{"compound": "TiZnN2", "space_group": "P3m1", "method": "PET-OMAD-S (machine-learned potential)", "C11 [GPa]": 147.6, "C12 [GPa]": 358.4, "C13 [GPa]": 112.8, "C33 [GPa]": 414.0, "C44 [GPa]": 27.52}
{"compound": "AgAuNi2", "space_group": "Fm-3m", "method": "MACE-MPA-0 (machine-learned potential)", "C11 [GPa]": 124.8, "C12 [GPa]": 135.6, "C44 [GPa]": 92.04}
{"compound": "In4Ga3N2As5", "space_group": "R3m", "method": "PBEsol", "remark": "doubtful: the cell is unstable against strain in DFT", "C11 [GPa]": 33.09, "C12 [GPa]": 105.4, "C13 [GPa]": 44.36, "C33 [GPa]": 144.7, "C44 [GPa]": 24.40}
{"compound": "CsNaSe", "space_group": "P42/mmc", "method": "PET-OMat-S (machine-learned potential)", "remark": "doubtful: the cell is unstable against strain in DFT", "C11 [GPa]": 21.03, "C12 [GPa]": 15.96, "C13 [GPa]": 8.95, "C33 [GPa]": 26.54, "C44 [GPa]": -20.12}
{"compound": "Ga4Al3N3Sb4", "space_group": "R3m", "method": "PET-OMAD-S (machine-learned potential)", "C11 [GPa]": 47.93, "C12 [GPa]": 72.81, "C13 [GPa]": 57.01, "C33 [GPa]": 132.7, "C44 [GPa]": 26.20}
{"compound": "NiCu2Zn", "space_group": "Fm-3m", "method": "PET-OMat-S (machine-learned potential)", "C11 [GPa]": 136.1, "C12 [GPa]": 146.6, "C44 [GPa]": 100.1}
{"compound": "In4NPAs2", "space_group": "P-42m", "method": "GFN1-xTB (tight binding)", "C11 [GPa]": 78.18, "C12 [GPa]": 52.53, "C13 [GPa]": 50.47, "C33 [GPa]": 77.83, "C44 [GPa]": -7.84}
{"compound": "MoGeSi", "space_group": "P-62m", "method": "PBEsol", "remark": "doubtful: the cell is unstable against strain in DFT", "C11 [GPa]": 175.9, "C12 [GPa]": 224.1, "C13 [GPa]": 103.0, "C33 [GPa]": 242.1, "C44 [GPa]": -368.9}
{"compound": "Ga2CaTe4", "space_group": "P-42m", "method": "PBEsol", "C11 [GPa]": 34.93, "C12 [GPa]": 34.10, "C13 [GPa]": 18.07, "C33 [GPa]": 33.97, "C44 [GPa]": -4.13}
{"compound": "TaNaAs2", "space_group": "I-42d", "method": "PET-MAD-S 1.6 (machine-learned potential)", "C11 [GPa]": 46.82, "C12 [GPa]": 23.66, "C13 [GPa]": 25.01, "C33 [GPa]": 26.40, "C44 [GPa]": 8.46}
{"compound": "In2Ni4Rh2BC", "space_group": "I4/mmm", "method": "PBEsol", "remark": "doubtful: the cell is unstable against strain in DFT", "C11 [GPa]": 304.5, "C12 [GPa]": 184.0, "C13 [GPa]": 121.8, "C33 [GPa]": 404.7, "C44 [GPa]": -22.01}
{"compound": "Ti2HfVGe2", "space_group": "P-4m2", "method": "PET-MAD-S 1.6 (machine-learned potential)", "C11 [GPa]": 136.7, "C12 [GPa]": 147.5, "C13 [GPa]": 69.44, "C33 [GPa]": 278.7, "C44 [GPa]": 57.35}
{"compound": "AlSnSe", "space_group": "P4/nmm", "method": "optPBE-vdW", "remark": "doubtful: the cell is unstable against strain in DFT", "C11 [GPa]": 64.67, "C12 [GPa]": 61.07, "C13 [GPa]": 13.03, "C33 [GPa]": 64.29, "C44 [GPa]": -1.76}
{"compound": "Cr2PbO6", "space_group": "P-31m", "method": "SevenNet-l3i5 (machine-learned potential)", "remark": "doubtful: it relaxed to a cell whose proportions differ from the given one's by over 8%", "C11 [GPa]": 79.58, "C12 [GPa]": 221.0, "C13 [GPa]": 85.30, "C33 [GPa]": 161.6, "C44 [GPa]": -32.40}
{"compound": "Pt2ScSi2", "space_group": "I4/mmm", "method": "PBEsol", "remark": "doubtful: the cell is unstable against strain in DFT", "C11 [GPa]": 147.0, "C12 [GPa]": 172.3, "C13 [GPa]": 164.0, "C33 [GPa]": 288.3, "C44 [GPa]": 53.45}
{"compound": "GaYRb2Br6", "space_group": "R-3", "method": "PBEsol", "remark": "doubtful: the cell is unstable against strain in DFT", "C11 [GPa]": 25.90, "C12 [GPa]": 18.34, "C13 [GPa]": 11.57, "C33 [GPa]": 15.27, "C44 [GPa]": -3.05}
{"compound": "ordered Sn0.5Ge0.5As", "space_group": "I-42d", "method": "PBEsol", "remark": "doubtful: the cell is unstable against strain in DFT", "C11 [GPa]": 101.0, "C12 [GPa]": 66.36, "C13 [GPa]": 33.65, "C33 [GPa]": 26.80, "C44 [GPa]": 11.60}
{"compound": "Y2PBi", "space_group": "P4/nmm", "method": "PBEsol", "remark": "doubtful: the cell is unstable against strain in DFT", "C11 [GPa]": -107.0, "C12 [GPa]": 218.5, "C13 [GPa]": 31.83, "C33 [GPa]": 84.23, "C44 [GPa]": 4.84}
{"compound": "ZrNiAgAl", "space_group": "P-6m2", "method": "EAM (force field)", "C11 [GPa]": 98.16, "C12 [GPa]": 105.4, "C13 [GPa]": 74.78, "C33 [GPa]": 166.8, "C44 [GPa]": 25.60}
{"compound": "YCuTe2", "space_group": "P-3m1", "method": "PET-MAD-S 1.6 (machine-learned potential)", "C11 [GPa]": 79.98, "C12 [GPa]": 31.74, "C13 [GPa]": 37.19, "C33 [GPa]": 89.03, "C44 [GPa]": 3.20}
{"compound": "AlAgAu2", "space_group": "P4/mmm", "method": "SevenNet-l3i5 (machine-learned potential)", "remark": "doubtful: it relaxed to a cell whose proportions differ from the given one's by over 8%", "C11 [GPa]": 121.1, "C12 [GPa]": 121.0, "C13 [GPa]": 122.6, "C33 [GPa]": 158.0, "C44 [GPa]": 16.36}
{"compound": "CuNaS", "space_group": "F-43m", "method": "PBEsol+D3(BJ)", "remark": "doubtful: the cell is unstable against strain in DFT", "C11 [GPa]": 99.90, "C12 [GPa]": 37.87, "C44 [GPa]": -12.14}
{"compound": "AgBSe2", "space_group": "I-42d", "method": "PBEsol", "remark": "doubtful: the cell is unstable against strain in DFT", "C11 [GPa]": 125.7, "C12 [GPa]": 75.13, "C13 [GPa]": 71.71, "C33 [GPa]": 90.27, "C44 [GPa]": -21.30}
{"compound": "AlLiS2", "space_group": "R-3m", "method": "PET-MAD-S 1.6 (machine-learned potential)", "remark": "doubtful: the cell is unstable against strain in DFT", "C11 [GPa]": 112.0, "C12 [GPa]": 26.46, "C13 [GPa]": 15.01, "C33 [GPa]": 181.7, "C44 [GPa]": -17.43}